First-principles data

tetragonal BaCa₃Se₄ (P4/mmm, #123) was studied in r2SCAN, where its lowest optical phonon at the zone centre (negative if imaginary) equals 47.95 cm⁻¹, its mean electronic relative permittivity equals 5.009, its long-wavelength refractive index (mean over directions) equals 2.238 and its birefringence (extraordinary less ordinary index) equals -0.001. Ruddlesden-Popper Ba₂O₄Zr (-4.5% biaxial strain in the (001) plane, other dimensions held) was studied in r2SCAN, where its lowest optical phonon at the zone centre (negative if imaginary) equals 104.0 cm⁻¹, its mean electronic relative permittivity equals 4.243, its long-wavelength refractive index (mean over directions) equals 2.060 and its birefringence (extraordinary less ordinary index) equals 0.015.